DFT results

non-crystalline In–Ga–Zn oxide with [In]:[Ga]:[Zn] = 5:1:3, O atom (bonded to 2 In and 1 Ga at 1.80 to 2.19 Å), melt-quench model no. 6, without defects by r2SCAN (remark: such values missed their lab check; a learned potential made the glass) → ¹⁷O quadrupole coupling C_Q (eQV_zz/h) 6.01 MHz, η (EFG) 0.45
InGaZnO₄ in the amorphous state, O atom (bonded to 2 In and 2 Zn; 3.26 Å from the defect) at an O vacancy with one H 3.5 Å away (charge -1; as H on metal; the missing O was bonded to 3 In and 1 Zn; the metals nearest to the vacant site are Zn at 1.5 Å, Zn at 1.7 Å, Zn at 1.8 Å, Zn at 2.4 Å and Zn at 3.2 Å) by LAK on r²SCAN geometries (remark: such values missed their lab check; a learned potential made the glass; metals trap two of the electrons, and in HSE06 such forms are almost never as stable as charge +1; includes a lasting rearrangement of the glass) → ¹⁷O quadrupole coupling C_Q (eQV_zz/h) -2.84 MHz
non-crystalline In–Ga–Zn oxide with [In]:[Ga]:[Zn] = 4:2:3, O atom (bonded to 2 In and 2 Ga; to 1 In and 2 Ga without the defect; 3.84 Å from the defect) at an O vacancy (charge 0; the missing O was bonded to 2 In and 1 Zn; nearest metals In at 1.8 Å, Zn at 2.0 Å, In at 2.1 Å, In at 3.5 Å and Ga at 3.5 Å) by LAK on r²SCAN geometries (remark: such values missed their lab check; a learned potential made the glass) → ¹⁷O quadrupole coupling C_Q (eQV_zz/h) 2.98 MHz
amorphous In-Ga-O with In:Ga = 1:2, O atom (bonded to 4 Ga at 1.86 to 2.21 Å), melt-quench model no. 8, without defects by r2SCAN (remark: such values missed their lab check; a learned potential made the glass) → ¹⁷O quadrupole coupling C_Q (eQV_zz/h) 2.71 MHz, η (EFG) 0.77
non-crystalline In–Ga–Zn oxide with [In]:[Ga]:[Zn] = 5:1:6, O atom (bonded to 2 In and 2 Zn; 3.47 Å from the defect) at an O vacancy holding one H (charge +1; as H on metal; the missing O was bonded to 2 In and 1 Ga; nearest metals Ga at 1.8 Å, In at 2.5 Å, In at 2.5 Å, Zn at 3.2 Å and In at 3.6 Å) by r2SCAN (remark: such values missed their lab check; a learned potential made the glass) → ¹⁷O quadrupole coupling C_Q (eQV_zz/h) 4.32 MHz, η (EFG) 0.38
amorphous In-Ga oxide (In:Ga = 1:5), O atom (bonded to 3 Ga; 3.79 Å from the defect) at interstitial H (charge +1; as a hydroxyl; nearest metals Ga at 2.4 Å, Ga at 2.5 Å, Ga at 2.7 Å, Ga at 2.7 Å and In at 3.5 Å) by r2SCAN (remark: such values missed their lab check; a learned potential made the glass; includes a lasting rearrangement of the glass) → ¹⁷O quadrupole coupling C_Q (eQV_zz/h) 5.66 MHz, η (EFG) 0.85
non-crystalline In–Ga–Zn oxide with [In]:[Ga]:[Zn] = 1:1:2, O atom (bonded to 2 Ga and 1 Zn; to 1 Ga and 2 Zn without the defect; 3.23 Å from the defect) at an O vacancy with one H 2.2 Å away (charge -1; as H on metal; the missing O was bonded to 2 Ga and 1 Zn; the metals nearest to the vacant site are Ga at 1.6 Å, Zn at 1.7 Å, Ga at 2.7 Å, Zn at 3.1 Å and Zn at 3.2 Å) by r2SCAN (remark: such values missed their lab check; a learned potential made the glass; metals trap two of the electrons, and in HSE06 such forms are almost never as stable as charge +1; includes a lasting rearrangement of the glass) → ¹⁷O quadrupole coupling C_Q (eQV_zz/h) 5.67 MHz, η (EFG) 0.48
amorphous Ga-Zn-O with Ga:Zn = 1:1, O atom (bonded to 1 Ga and 2 Zn; 2.87 Å from the defect) at an O vacancy holding one H (charge -1; as H on metal; the missing O was bonded to 1 Ga and 3 Zn; nearest metals Ga at 1.8 Å, Zn at 2.6 Å, Zn at 2.6 Å, Zn at 2.7 Å and Ga at 2.8 Å) by r2SCAN (remark: such values missed their lab check; a learned potential made the glass; metals trap two of the electrons; includes a lasting rearrangement of the glass) → ¹⁷O quadrupole coupling C_Q (eQV_zz/h) 5.31 MHz, η (EFG) 0.69